Calculated properties

interstitial oxygen in amorphous indium gallium zinc oxide (In:Ga:Zn = 5:1:3), averaged over sites, EF = CBM, ½O2 reference
functional: DFT-r2SCAN
remark: a learned potential made the glass; not checked against measurements, and a related check on crystals missed
formation energy in charge state 0: 0.71 eV
formation energy in charge state -2: -0.46 eV

antipolar orthorhombic (Pbca) ZrO2 with Ga on 6.25% of the cation sites and Nb on 6.25% of the cation sites, stress-free, one quasi-random Zr28Ga2Nb2O64 cell
functional: r2SCAN+rVV10
mean Ga charge state from Bader partitioning, positive for electron loss: 2.02 e
mean Zr charge state from Bader partitioning, positive for electron loss: 2.69 e
mean Nb charge state from Bader partitioning, positive for electron loss: 2.88 e
mean O charge state from Bader partitioning, positive for electron loss: -1.33 e

F interstitial solute at the Sigma 5 (210) symmetric tilt grain boundary with tilt axis [001] in CsCl-type NiAl, solute coverage of one atom per 0.73 nm²
functional: DFT-r2SCAN
remark: not checked against measurements
free-surface minus interface segregation energy per solute atom (Rice-Wang, negative = embrittling), with the solute at its as-cleaved surface site: -2.72 eV
work of separation with solute minus that without, per area (solute not moved to another surface site after cleavage): -0.59 J/m²
free surface segregation energy of an interstitial solute relative to bulk NiAl, solute left in place on cleaving (< 0 when bound): -4.75 eV

a-HfO2 slab with 6.7 surface OH per nm², reaction Ru(tmm)(CO)3 → Ru(tmm)(CO)2* + CO (Ru(tmm)(CO)3 = tricarbonyl(trimethylenemethane)ruthenium) at a full inhibitor layer of acetylacetone (enol) (bound by Hacac + OH* → C5H7O2* + H2O; 3.3 per nm²), cell footprint 1.19 nm², gas pressure set to 10 Pa
functional: transition-state theory on r2SCAN+rVV10
remark: not checked against measurements; from a constrained structure, not a true saddle; one patch of a glass that a learned potential made; the final products' energy is unknown; with estimated vibrations
base-10 logarithm of the per-site net rate in s⁻¹ at 150 °C, assuming no competing reactions: -44.2
base-10 logarithm of the per-site net rate in s⁻¹ at 250 °C, assuming no competing reactions: -35.8
base-10 logarithm of the per-site net rate in s⁻¹ at 350 °C, assuming no competing reactions: -30.1

α-cristobalite SiO2(101) surface with a single-silanol density of 4.9 nm⁻², reaction O-H* + SiMe3(OMe) + NH3 → O-SiMe3* + MeOH + NH3 (first ligand exchange), lateral cell area of 1.63 nm²
functional: ωB97M-V//r2SCAN+rVV10
remark: r2SCAN+rVV10 missed its lab check on barriers; a higher saddle may lie on the way; a lower path may exist; the saddle covers only a later part of the step
activation barrier from the adsorbed state: 1.29 eV
ETS relative to separated reactants: -0.17 eV
reverse barrier height with respect to the products in their adsorbed state: 1.25 eV

P2 on the Si-terminated (10-12) surface of NbSi2
functional: RPBE//rev-vdW-DF2
remark: the same calculation in rev-vdW-DF2 missed its lab check; the surface itself rearranges
formation energy relative to PH3(g) and H2(g): -1.95 eV

CF3(ads) → CF2(ads) + F(ads) on the Rh(111) surface
functional: optB88-vdW//rev-vdW-DF2
remark: not checked against measurements
ΔEr (each adsorbed species calculated separately): -0.09 eV

amorphous In-Ga-Zn oxide (In:Ga:Zn = 5:1:6), Zn atom (bonded to 4 O; 3.68 Å from the defect) at an O vacancy (charge 0; the missing O was bonded to 2 In and 1 Ga; nearest metals Ga at 1.5 Å, In at 1.8 Å, Zn at 3.2 Å, In at 3.3 Å and Zn at 3.4 Å)
functional: LAK on r2SCAN geometries
remark: such values missed their lab check; a learned potential made the glass; includes a lasting rearrangement of the glass
zinc-67 quadrupolar coupling C_Q: 12.6 MHz

clean Mo(110) surface, surface Mo atom (bonded to H and 10 Mo, and to C and Si of the adsorbate; 0.1 Å above the adsorbate-free surface's top heavy atom; one of 2 alike) beside the adsorbed product of the step SiMe3(NMe2) → SiMe3* + NMe2*, adsorbed at an areal density of 0.89/nm²
functional: r2SCAN+rVV10
remark: the product may have lower forms
bond length d(Mo-H): 2.13 Å
Mo-Mo bond length (min): 2.72 Å
d_max(Mo–Mo): 3.18 Å
distance from surface Mo to the bonded C atom of the adsorbate: 2.65 Å
distance from surface Mo to the bonded Si atom of the adsorbate: 2.77 Å

neutral Co atom interacting with a neutral Lu atom in vacuum, lowest-lying state found, classical elastic scattering, repulsive part of the interaction, Co initially at rest, vs. Lu lab kinetic energy
functional: scalar-relativistic r2SCAN
remark: not checked against measurements
elastic stopping cross section at 397 eV: 570 eV Å²
elastic stopping cross section at 1191 eV: 1140 eV Å²
elastic stopping cross section at 3969 eV: 2260 eV Å²
elastic stopping cross section at 11907 eV: 3780 eV Å²

neutral Xe atom interacting with a neutral Ta atom in vacuum, collision: head-on, energy: CM frame, electronic state: lowest found
functional: scalar-relativistic MP2
remark: not checked against measurements; lacks spin-orbit coupling, which matters here
distance of closest approach r0 at E = 1 eV: 2.486 Å
distance of closest approach r0 at E = 3 eV: 2.194 Å
distance of closest approach r0 at E = 10 eV: 1.891 Å
distance of closest approach r0 at E = 30 eV: 1.604 Å
distance of closest approach r0 at E = 100 eV: 1.285 Å

an adatom of H on free-standing monolayer MoSi2N4
functional: DFT-HSE06
remark: depends on the cell's size; one charge is never the lowest in HSE06 (negative U); such values missed their lab check
ε(0/-1) − Ev: 0.94 eV
Ec − ε(0/-1): 1.34 eV
ε(0/-1) vs. vacuum: -4.85 eV